Computed values

Crystal, Space group, System, expt., Method, Result
TiNb3CN3, "P3m1, no. 156", uniaxial [11-20] strain of -1.2%, -, r2SCAN meta-GGA, cell parameter a 3.044 Å; lattice parameter c 10.72 Å; mass density 7.393 g/cm^3; mean nearest-neighbour distance 2.174 Å; shortest Nb–neighbor distance in the first coordination shell 2.175 Å; maximum distance from Nb to its first-shell neighbors 2.299 Å
carbon dioxide, "Pbcn, no. 60", pressure: 3 GPa, "CO2 (solid, Pa-3) at ambient pressure: density = 1.565 g/cm³ (193 K)", HSE06+D3, cell parameter a 4.519 Å; cell parameter along the b axis 5.958 Å; lattice parameter c 5.539 Å; mass density 1.960 g/cm^3; mean nearest-neighbour distance 1.160 Å; shortest O–neighbor distance in the first coordination shell 1.160 Å
K2NiF4-type dicalcium germanate, -, uniaxial [110] strain of +1.5%, "unstrained Ca2GeO4 (K2NiF4 type, I4/mmm): a = 3.7, c = 11.88 Å (298 K, X-ray powder diffraction), density = 4.42 g/cm³ (298 K, X-ray density, X-ray powder diffraction)", HSE06 hybrid DFT, cell parameter a 3.759 Å; lattice parameter c 11.67 Å; mass density 4.368 g/cm^3; mean nearest-neighbour distance 1.988 Å; shortest Ca–neighbor distance in the first coordination shell 2.262 Å; maximum distance from Ca to its first-shell neighbors 2.686 Å
CoNiSi, "P6_3/mmc, no. 194", -, -, DFT (PBEsol), cell parameter a 3.863 Å; lattice parameter c 4.862 Å; mass density 7.700 g/cm^3; mean nearest-neighbour distance 2.297 Å
RuInO4, P21/c, -1.5% biaxial strain in the (001) plane, -, r2SCAN meta-GGA, cell parameter a 5.600 Å; cell parameter along the b axis 4.686 Å; lattice parameter c 5.658 Å; mass density 6.662 g/cm^3; mean nearest-neighbour distance 1.956 Å; shortest O–neighbor distance in the first coordination shell 1.907 Å
BeZnTe2, "P-4m2, no. 115", -1.5% (001) biaxial strain, -, DFT (PBEsol), cell parameter a 4.057 Å; lattice parameter c 5.963 Å; mass density 5.576 g/cm^3; mean nearest-neighbour distance 2.482 Å; shortest Be–neighbor distance in the first coordination shell 2.444 Å; maximum distance from Be to its first-shell neighbors 2.444 Å
TaNb2Cr2N5, "Imm2, no. 44", pressure: 5 GPa, -, r2SCAN meta-GGA, cell parameter a 3.028 Å; cell parameter along the b axis 4.258 Å; lattice parameter c 15.38 Å; mass density 9.058 g/cm^3; mean nearest-neighbour distance 2.116 Å; shortest Cr–neighbor distance in the first coordination shell 2.090 Å
ZrTa3C4, "C2/m, no. 12", -, -, r2SCAN meta-GGA, cell parameter a 10.61 Å; cell parameter along the b axis 3.194 Å; lattice parameter c 5.540 Å; mass density 12.25 g/cm^3; mean nearest-neighbour distance 2.235 Å; conventional unit-cell parameter β 100.1 degrees
ordered Ta0.5Nb0.5Zn2Tl, "P4/mmm, no. 123", -, -, r2SCAN meta-GGA, cell parameter a 4.122 Å; lattice parameter c 16.09 Å; mass density 11.47 g/cm^3; mean nearest-neighbour distance 2.875 Å; shortest Ta–neighbor distance in the first coordination shell 2.871 Å; maximum distance from Ta to its first-shell neighbors 2.915 Å
NbMo3Se6Te2, "P3m1, no. 156", -, -, r2SCAN+D3(BJ), cell parameter a 3.396 Å; lattice parameter c 26.38 Å; mass density 6.994 g/cm^3; mean nearest-neighbour distance 2.579 Å; shortest Nb–neighbor distance in the first coordination shell 2.561 Å; maximum distance from Nb to its first-shell neighbors 2.769 Å
RhCo2Ni2Al5, "P4/mmm, no. 123", -, -, r2SCAN meta-GGA, cell parameter a 2.868 Å; lattice parameter c 14.43 Å; mass density 6.619 g/cm^3; mean nearest-neighbour distance 2.476 Å
Y2AuMg, "Fm-3m, no. 225", -2% (111) biaxial strain, -, r2SCAN meta-GGA, cell parameter a 7.279 Å; mass density 6.880 g/cm^3; mean nearest-neighbour distance 3.123 Å; shortest Au–neighbor distance in the first coordination shell 3.119 Å; maximum distance from Au to its first-shell neighbors 3.248 Å; perpendicular strain ε_⊥ along the (111) normal 1.538 %